DFT results

A neutral vanadium-on-Si antisite in tetragonal vanadium silicide VSi2 (I4/mmm) (27-atom cell, V-rich) was studied in DFT-HSE06 (remark: doubtful: it includes the strain energy of another functional's geometry), where its E_f equals 0.11 eV.

As substituting for Sn in Zr3Sn (Pm-3m) (1 in 8) was studied in DFT-HSE06, where its energy of substitution equals -0.16 eV.

The (110) surface of Rb2KRhF6 (Fm-3m) (12.6 Å film) was studied in DFT-PBEsol, where its specific surface energy equals 0.31 J/m^2.

Within DFT-r2SCAN, a neutral S vacancy (next to 2 Sn and 1 Ti) in a sheet of titanium tin tantalum sulfide TiSn2TaS8 (36-atom cell) is found to have a DOS near EF (about ±0.4 eV) of 0.135 states/eV per atom.

Within HSE12s, an Al-on-Ge substitution (next to 4 Ge and 4 Zr) in tetragonal zirconium gold germanide ZrAuGe2 (P4/nmm) (1 in 16) is found to have a DOS near EF (about ±0.4 eV) of 0.371 states/eV per atom.

Within DFT-PBEsol, cubic yttrium indium nitride YIn3N4 (Pm-3m) (remark: doubtful: the average over energy may be far from the value at the Fermi level itself, and can even change the other way) is found to have a DOS near EF (about ±0.4 eV) of 0.221 states/eV per atom.

A neutral N vacancy in In4NP3 (Amm2) (32-atom cell, from the pure elements) was studied in PET-OMat-S (machine-learned potential), where its E_f equals 0.40 eV.

monoclinic ordered Hf1.5Zr0.5SnS2Se4 (Cm) was studied in MACE-MPA-0+D3(BJ) (machine-learned potential), where its atomic volume equals 23.8 Å^3/atom.

Within HSE03, a neutral Rh vacancy in tetragonal lanthanum scandium rhodium silicide LaScRhSi2 (I-4m2) (25-atom cell) is found to have a DOS near EF (about ±0.4 eV) of 0.350 states/eV per atom.

A Ge-on-Ga substitution in monoclinic chromium gallium fluoride CrGaF4 (C2/c) (1 in 6) was studied in DFT-r2SCAN, where its lattice parameter a equals 12.46 Å, its b lattice parameter equals 4.923 Å, its lattice constant c equals 5.473 Å, its average distance from the dopant site to its 4 nearest neighbors equals 2.127 Å and its volumetric strain based on volume per atom equals 0.561 %.

The (11-20) surface of hexagonal ordered Hf0.25Zr0.5Ti0.25N (P-6m2) (4.6 Å film) was studied in EV93, where its WF equals 3.24 eV.

The (10-10) surface of rhombohedral Co-Ni compound CoNi3 (R-3m) (5.6 Å film) was studied in DFT-HSE06 (remark: doubtful: the cells may be in different spin or electronic states, so their differences needn't come from the stated change), where its DOS near EF (about ±0.2 eV) equals 0.269 states/eV per atom, its spin polarization around the Fermi energy equals -12.49 % and its max. atomic spin moment ms equals 2.198 μ_B.

Within DFT-PBEsol, the (110) surface of Sc2CuS (Cmcm) (10.5 Å film) is found to have a specific surface energy of 1.53 J/m^2.

Within DFT-HSE06, a neutral Au-on-Cu antisite (next to 4 Au and 8 Cu) in orthorhombic Au-Cu compound AuCu3 (Pmmm) (32-atom cell) is found to have a DOS near EF (about ±0.4 eV) of 0.229 states/eV per atom.

A Ge-on-O substitution (site 3 of 3) in orthorhombic barium niobium oxide BaNb2O6 (Pbam) (4.17% Ge) was studied in DFT-r2SCAN, where its lattice parameter a equals 6.055 Å, its b lattice parameter equals 10.62 Å, its lattice constant c equals 3.990 Å, its average distance from the impurity site to its closest neighbour equals 1.961 Å and its volumetric strain based on volume per atom equals 2.573 %.

orthorhombic Ir4Co6NiPtAl4 (Fmmm) was studied in DFT-PBEsol, where its E_form equals -0.30 eV per atom.

The (001) surface of tetragonal Co-Au compound Co8Au (I4/mmm) (5.3 Å film) was studied in DFT-PBEsol, where its specific surface energy equals 2.70 J/m^2.

Within PET-OMat-S (machine-learned potential), rhombohedral HgIn4As4Se (R3m) is found to have a polycrystalline shear modulus in the Voigt-Reuss-Hill approximation of 23.25 GPa, an E_VRH of 59.86 GPa, a stiffness matrix element C11 of 81.98 GPa, a stiffness matrix element C12 of 30.11 GPa, a stiffness matrix element C13 of 26.98 GPa and a stiffness matrix element C33 of 90.80 GPa.

Within DFT-PBEsol, a Ta-on-Ir substitution in hexagonal Ir-Al compound IrAl3 (P63/mmc) (5.56% Ta) is found to have a DOS near EF (about ±0.4 eV) of 0.220 states/eV per atom.

orthorhombic ordered Cs0.5K0.5MgSb0.5As0.5 (Imm2) was studied in DFT-r2SCAN, where its computed electronic band gap equals 1.52 eV.

Within rMS-RPBEl, the (110) surface of monoclinic Ca-Mg-Au-In compound CaMgAuIn (C2/m) (8.2 Å film) (remark: doubtful: it includes the strain energy of another functional's geometry) is found to have a specific surface energy of 0.91 J/m^2.

A neutral Al vacancy (site 2 of 4) in trigonal Y-Zr-Al compound YZr3Al8 (P3m1) (36-atom cell) was studied in DFT-r2SCAN (remark: doubtful: the result may have an error that comes from the set-up or the analysis), where its average nearest-neighbor outward relaxation at the defect site equals -0.020 Å.

Within DFT-PBEsol, trigonal Mn-Ga-Sn compound Mn2Ga2Sn (P-3m1) is found to have an atomic volume of 16.1 Å^3/atom.

A neutral Ca-on-La antisite in tetragonal Ca-La-Co-Bi compound CaLa2CoBi (P4/mmm) (30-atom cell) was studied in DFT-HSE06, where its DOS near EF (about ±0.4 eV) equals 0.476 states/eV per atom.

Within SOGGA, monoclinic yttrium sulfide Y5S6 (C2/m) is found to have a DOS near EF (about ±0.4 eV) of 0.350 states/eV per atom.

Within optB86b-vdW, InTeS2 (R-3m) is found to have a DOS near EF (about ±0.2 eV) of 0.336 states/eV per atom and a Fermi velocity averaged over the Fermi surface of 5.536 10⁵ m/s.

Within DFT-PBEsol, a Fe-on-Pt substitution (10-fold site) in orthorhombic zirconium platinum germanide ZrPt7Ge2 (Fmmm) (1 in 21) is found to have a DOS near EF (about ±0.4 eV) of 0.348 states/eV per atom, a spin polarization around the Fermi energy of -13.70 %, a net spin magnetic moment per cell of 1.162 μ_B and a max. atomic spin moment ms of 1.454 μ_B.

Within r2SCAN+D3(BJ)-ATM, VOF (P41212) is found to have a max. atomic spin moment ms of 1.643 μ_B.

A neutral Sr vacancy (next to 6 As, 3 Cu and 3 Fe) in trigonal strontium copper iron arsenide Sr3Cu2Fe2As4 (P-3m1) (33-atom cell) was studied in BEEF-vdW, where its DOS near EF (about ±0.4 eV) equals 0.498 states/eV per atom, its spin polarization around the Fermi energy equals -24.47 %, its net spin magnetic moment per cell equals 17.82 μ_B and its max. atomic spin moment ms equals 2.806 μ_B.

Within DFT-r2SCAN, the (001) surface of CrIr4 (I4/m) (5.7 Å film) is found to have a mean distance to the closest neighbouring atom of 2.617 Å, a film thickness t from the outermost nuclear positions of 3.890 Å and a minimum interatomic distance of 2.592 Å.

The (10-11) surface of hexagonal Mn-Fe compound Mn3Fe (P63/mmc) (11.5 Å film) was studied in DFT-HSE06 (remark: doubtful: it includes the strain energy of another functional's geometry), where its specific surface energy equals 3.27 J/m^2.

PtCu6 (R-3m) was studied in optB88-vdW, where its DOS near EF (about ±0.2 eV) equals 0.300 states/eV per atom.